Simulation summary

MgZrCu4 (F-43m) / MS-PBEl / heat of formation: -0.19 eV per atom
TiNiSi$_{4}$ (#166) / r²SCAN / heat of formation: -0.35 eV per atom